TaTi3Si4 in Pmmm, neutral Ta vacancy, 32-atom cell; r2SCAN; DOS near EF (about ±0.4 eV): 0.564 states/eV per atom
L12 Ni₃Mn in Pm-3m, no. 221, neutral carbon interstitial, supercell of 32 atoms; PBEsol (remark: doubtful); DOS near EF (about ±0.4 eV): 0.893 states/eV per atom; DOS spin polarization near EF: 8.63 %
TiHf₂N₃ in Immm, no. 71, tantalum atom occupying a hafnium lattice site, 25% Ta-doped; PBE; DOS near EF (about ±0.4 eV): 0.389 states/eV per atom
rock-salt hafnium nitride, neutral missing nitrogen atom, supercell of 32 atoms; rVV10; DOS near EF (about ±0.4 eV): 0.323 states/eV per atom
GeSi₂C₂ in R3m, no. 160, indium atom occupying a silicon lattice site (next to 3 C), 25% In-doped; PBEsol; DOS near EF (about ±0.4 eV): 0.131 states/eV per atom
Mn₂CaTe₃ in P-3m1, no. 164; PBE (remark: not the ground state); DOS near EF (about ±0.4 eV): 0.254 states/eV per atom; DOS spin polarization near EF: 7.74 %; largest local spin magnetic moment μ_spin: 4.743 μB
TiHfN₂ in P4/mmm, no. 123; r2SCAN; DOS near EF (about ±0.4 eV): 0.405 states/eV per atom
C15 TiCo2 in Fd-3m, Pd substituting for Co, 1 in 16; PBEsol; DOS near EF (about ±0.4 eV): 1.399 states/eV per atom
Pt2S2SeTe in Pm, Br substituting for Te, 1 in 4; PBE+D3(BJ); DOS near EF (about ±0.4 eV): 0.303 states/eV per atom
α-Al₁₁La₃, hafnium atom occupying a lanthanum lattice site (site 1 of 2), 11.1% Hf-doped; r2SCAN; DOS near EF (about ±0.4 eV): 0.372 states/eV per atom
MoSi₃C₄ in P3m1, no. 156, neutral missing molybdenum atom, supercell of 32 atoms; GFN1-xTB (tight binding) (remark: doubtful: the average over energy may be far from the value at the Fermi level itself, and can even change the other way); DOS near EF (about ±0.4 eV): 0.288 states/eV per atom
BiSb3Te6 in Cm, neutral Bi-on-Te antisite (next to 2 Sb), 30-atom cell; PBE+D3(BJ); DOS near EF (about ±0.4 eV): 0.225 states/eV per atom
Ga₃P₂Sb in P3m1, no. 156, neutral copper interstitial, supercell of 24 atoms; PBEsol (remark: doubtful); DOS near EF (about ±0.4 eV): 0.164 states/eV per atom
PbMg₄P₂As₂ in P4/mmm, no. 123, neutral lead-on-arsenic antisite (8-fold site), supercell of 36 atoms; r2SCAN (remark: doubtful); DOS near EF (about ±0.4 eV): 0.464 states/eV per atom
AlMoB MAB phase; SCAN; DOS near EF (about ±0.4 eV): 0.204 states/eV per atom
A15 SnZr₃ in Pm-3n, no. 223, neutral zirconium-on-tin antisite, supercell of 32 atoms; PBE; DOS near EF (about ±0.4 eV): 1.190 states/eV per atom